Computed values

With rev-vdW-DF2, we obtain for WO2Cl adsorbed on W(110) (remark: this method missed its lab check) an adsorbate binding energy (negative = attractive) of -5.33 eV and a ΔE_form (ref. W(s), HCl(g), H2O(g), H2(g)) of -3.56 eV.

With RPA@PBEsol//r2SCAN+rVV10, we obtain for AlMe2Cl adsorbed on bare Si0.5Ge0.5(100), with buckled dimers (p(2×2)) (molecular adsorption, coverage 0.82 nm⁻²) (remark: not checked against measurements; one random arrangement of the alloy; counts from the monomer, though the vapour can be largely dimers; at best metastable, as a reacted form is lower in r2SCAN+rVV10) an electronic adsorption energy ΔE_ads, exothermic negative of -1.63 eV.

With rev-vdW-DF2, we obtain for surface-bound CH3NH2 on silicon-terminated TaSi2(10-12) (remark: this method missed its lab check) an adsorbate binding energy (negative = attractive) of -1.04 eV and a formation energy relative to CH4(g), NH3(g) and H2(g) of 0.00 eV.

With ωB97M-V//r2SCAN+rVV10, we obtain for InCl3 on am-SiO2 with a surface OH concentration of 4.1×10¹⁴ cm⁻² (molecular adsorption, coverage 0.69 nm⁻²) (remark: the same calculation in r2SCAN+rVV10 missed its lab check; one small patch, and a learned potential made the glass; counts from the monomer, though the vapour can be largely dimers; the surface is metastable, as it has a lower form) an electronic adsorption energy ΔE_ads, exothermic negative of -1.36 eV.

Calculations on N2O adsorbed on fluorinated wurtzite ZnO(10-10), with 11.9 F per nm² (coverage 0.75 per nm², intact) with r2SCAN+rVV10 (remark: not checked against measurements; the surface is metastable, as it has a lower form) yield an electronic adsorption energy ΔE_ads, exothermic negative of -0.37 eV.

Calculations on the N atom adsorbed on H-terminated Ru(0001) (one H per fcc hollow) (0.99/nm² coverage) with rev-vdW-DF2 (remark: not checked against measurements; at best metastable, as a reacted form is lower in r2SCAN+rVV10; a bond of the surface opens) yield an electronic adsorption energy ΔE_ads, exothermic negative of -4.45 eV and a binding energy relative to ½ N2 (negative = more stable than ½ N2) of 0.71 eV.

Calculations on acetylacetone (enol) adsorbed on β-Si3N4(0001) with 6.0 F and 6.0 NH per nm² (molecular adsorption, coverage 0.67 nm⁻²) with ωB97M-V//r2SCAN+rVV10 (remark: not checked against measurements) yield an electronic adsorption energy ΔE_ads, exothermic negative of -0.66 eV.

With RPBE//rev-vdW-DF2, we obtain for atomic Cl on Cl-precovered Mo(110) (5.3 Cl/nm²) (slab area 1.12 × 10⁻¹⁴ cm² per cell) (remark: the same calculation in rev-vdW-DF2 missed its lab check on clean surfaces; the layer rearranges into a higher form than its reference, and a lower one may exist) an adsorbate binding energy (negative = attractive) of -3.18 eV and a change in adsorption energy relative to the clean surface (positive = weaker binding) of 0.66 eV.

With r2SCAN+rVV10, we obtain for HNMe2 adsorbed on TiN(111), with a full layer of O in the places of the next N (molecular adsorption, coverage 1.08 nm⁻²) (remark: not checked against measurements; an idealized termination; a bond of the surface opens) an electronic adsorption energy ΔE_ads, exothermic negative of -1.08 eV.

Calculations on CH3CCH adsorbed on Si-terminated C49-TiSi2(021) (axes a < c < b) with optB88-vdW//rev-vdW-DF2 (remark: the same calculation in rev-vdW-DF2 missed its lab check) yield an adsorbate binding energy (negative = attractive) of -2.18 eV and a formation energy relative to CH4(g) and H2(g) of 2.59 eV.

Calculations on MeOH adsorbed on bare hexagonal La2O3(0001) (molecular adsorption, coverage 0.83 nm⁻²) with RPBE-D3//r2SCAN+rVV10 (remark: at best metastable, as a reacted form is lower in r2SCAN+rVV10) yield an electronic adsorption energy ΔE_ads, exothermic negative of -0.62 eV.

With RPBE-D3//r2SCAN+rVV10, we obtain for Ti(OiPr)4 adsorbed on amorphous InGaZnO4 with 6.9 OH per nm² (coverage 0.43 per nm², intact) (remark: not checked against measurements; partly dissociated, with a bond stretched by over 18%; one small patch, and a learned potential made the glass; the surface is metastable, as it has a lower form; a bond of the surface opens) an electronic adsorption energy ΔE_ads, exothermic negative of -2.36 eV.

With HSE06-D3//r2SCAN+rVV10, we obtain for SiH2(NHtBu)2 adsorbed on Si(111), with one CH3 on each top Si atom (molecular adsorption, coverage 0.65 nm⁻²) (remark: not checked against measurements) an electronic adsorption energy ΔE_ads, exothermic negative of -0.53 eV.

With vdW-DF2, we obtain for Cu(acac)2 adsorbed on bare Cu(111) (molecular adsorption, coverage 0.67 nm⁻²) (remark: the same calculation in r2SCAN+rVV10 missed its lab check) an electronic adsorption energy ΔE_ads, exothermic negative of -1.06 eV.

Calculations on clean monoclinic HfO2(001) substrate after AlCl3 adsorption (molecular adsorption, coverage 0.95 nm⁻²) with ωB97M-V//r2SCAN+rVV10 (remark: not checked against measurements; counts from the monomer, though the vapour can be largely dimers; the surface is metastable, as it has a lower form; at best metastable, as a reacted form is lower in r2SCAN+rVV10) yield an electronic adsorption energy ΔE_ads, exothermic negative of -3.74 eV.

With rev-vdW-DF2//r2SCAN+rVV10, we obtain for HfCl4 adsorbed on GaN(0001), with H on three in four of the top Ga atoms (molecular adsorption, coverage 0.95 nm⁻²) (remark: not checked against measurements; the slab has an unscreened polarization field; a bond of the surface opens) an electronic adsorption energy ΔE_ads, exothermic negative of -1.80 eV.

With RPBE-D3//r2SCAN+rVV10, we obtain for EtOH adsorbed on 4H-SiC(0001), with one OH on each top Si atom (molecular adsorption, coverage 1.02 nm⁻²) (remark: not checked against measurements; an idealized termination) an electronic adsorption energy ΔE_ads, exothermic negative of -0.43 eV.

With ωB97M-V//r2SCAN+rVV10, we obtain for CH4 on hydroxylated bixbyite Y2O3(111) with 3.1 bridging OH per nm² (molecular adsorption, coverage 0.52 nm⁻²) (remark: not checked against measurements) an electronic adsorption energy ΔE_ads, exothermic negative of -0.32 eV.

Calculations on the N2/β-Ga2O3(010) adsorption system, bare surface (molecular adsorption, coverage 0.73 nm⁻²) with rev-vdW-DF2//r2SCAN+rVV10 (remark: the surface is metastable, as it has a lower form) yield an electronic adsorption energy ΔE_ads, exothermic negative of -0.28 eV.

With RPBE//rev-vdW-DF2, we obtain for the Mo2N(001) slab (β phase, Mo/N termination) with Mo(PF3)6 adsorbed (remark: the same calculation in rev-vdW-DF2 missed its lab check) an adsorbate binding energy (negative = attractive) of 0.47 eV and a ΔE_form (ref. Mo(s), HF(g), PH3(g), H2(g)) of -7.46 eV.

With RPBE-D3//r2SCAN+rVV10, we obtain for HCl on AlN(0001) terminated by a 3:1 mix of NH2 and NH3 on the top Al atoms (molecular adsorption, coverage 1.00 nm⁻²) (remark: not checked against measurements; the slab has an unscreened polarization field; at best metastable, as a reacted form is lower in r2SCAN+rVV10) an electronic adsorption energy ΔE_ads, exothermic negative of -0.15 eV.

With HSE06-D3//r2SCAN+rVV10, we obtain for Ti(NMe2)4 adsorbed on bare Ge(100), with buckled dimers (p(2×2)) (molecular adsorption, coverage 0.78 nm⁻²) (remark: the same calculation in r2SCAN+rVV10 missed its lab check) an electronic adsorption energy ΔE_ads, exothermic negative of -2.24 eV.

With ωB97M-V//r2SCAN+rVV10, we obtain for GeH4 adsorbed on a free monolayer of WSe2 (coverage 0.66 per nm², intact) (remark: not checked against measurements) an electronic adsorption energy ΔE_ads, exothermic negative of -0.24 eV.

Calculations on clean monoclinic ZrO2(-111) substrate after SOCl2 adsorption (molecular adsorption, coverage 0.75 nm⁻²) with HSE06-D3//r2SCAN+rVV10 (remark: not checked against measurements; at best metastable, as a reacted form is lower in r2SCAN+rVV10) yield an electronic adsorption energy ΔE_ads, exothermic negative of -1.30 eV.

Calculations on fluorine adatom on amorphous Al2O3 with a surface OH density of 7.2 per nm² (0.90/nm² coverage) with r2SCAN+rVV10 (remark: not checked against measurements; one small patch, and a learned potential made the glass; the surface is metastable, as it has a lower form; a bond of the surface opens) yield an electronic adsorption energy ΔE_ads, exothermic negative of -2.59 eV and a binding energy relative to ½ F2 (negative = more stable than ½ F2) of -1.73 eV.

Calculations on surface-bound AlCl2I on aluminum-terminated Al3Ta(110) with r2SCAN+rVV10//rev-vdW-DF2 (remark: the same calculation in rev-vdW-DF2 missed its lab check) yield an adsorbate binding energy (negative = attractive) of -2.55 eV and a ΔE_form (ref. Al(s), HCl(g), HI(g), H2(g)) of -5.57 eV.

Calculations on MoF6 adsorbed on Co(0001) bearing a monolayer H overlayer in fcc hollows (molecular adsorption, coverage 1.19 nm⁻²) with rev-vdW-DF2 (remark: not checked against measurements) yield an electronic adsorption energy ΔE_ads, exothermic negative of -0.49 eV.

Calculations on SiCl4 adsorbed on the Rh(111) surface with rev-vdW-DF2 (remark: this method missed its lab check) yield an adsorbate binding energy (negative = attractive) of -0.55 eV and a formation energy relative to HCl(g), SiH4(g) and H2(g) of -3.70 eV.

With RPBE//rev-vdW-DF2, we obtain for surface-bound C2H6 on aluminum-terminated RuAl(100) (remark: the same calculation in rev-vdW-DF2 missed its lab check) an adsorbate binding energy (negative = attractive) of 0.08 eV and a formation energy relative to CH4(g) and H2(g) of 0.90 eV.

Calculations on adsorbed CH3CHCH2 on Co/Si-terminated CoSi2(110) with rev-vdW-DF2 (remark: this method missed its lab check) yield an adsorbate binding energy (negative = attractive) of -1.36 eV and a formation energy relative to CH4(g) and H2(g) of 1.47 eV.

With optB88-vdW//rev-vdW-DF2, we obtain for surface-bound AlBr2I on aluminum-terminated Al3Ti(110) (remark: the same calculation in rev-vdW-DF2 missed its lab check) an adsorbate binding energy (negative = attractive) of -2.26 eV and a ΔE_form (ref. Al(s), HBr(g), HI(g), H2(g)) of -5.41 eV.

Calculations on AlMe2Cl adsorbate on pristine NiO(100) (molecular adsorption, coverage 0.73 nm⁻²) with HSE06-D3//r2SCAN+rVV10 (remark: not checked against measurements; no Hubbard U; counts from the monomer, though the vapour can be largely dimers) yield an electronic adsorption energy ΔE_ads, exothermic negative of -2.59 eV.